Simulation summary

Formula  Symmetry  Case  Theory  Density of states within about 0.2 eV of the Fermi level [states/eV per atom]
TaAuAl  P4/nmm, no. 129  (001)-oriented surface, 8.7 Å slab  TASK  0.386